Calculated properties

Formula & Symmetry & Method & Result \\
\hline
Ir2NbAl & P4/mmm & r2SCAN meta-GGA & nearest-neighbour Ir–Al distance 2.58 Å; nearest-neighbour Ir–Nb distance 2.80 Å \\
RbTi4O8 & Cm & r2SCAN+U & nearest-neighbour Ti–O distance 1.85 Å; nearest-neighbour Rb–O distance 2.97 Å \\
Cr3GeC & Cmcm & r2SCAN meta-GGA & nearest-neighbour Cr–C distance 1.99 Å; nearest-neighbour Cr–Ge distance 2.57 Å \\
Rb2Pu3O8(SeO3)2 & P-1 & r2SCAN meta-GGA & nearest-neighbour Se–O distance 1.69 Å; nearest-neighbour Pu–O distance 1.77 Å; nearest-neighbour Rb–O distance 2.87 Å \\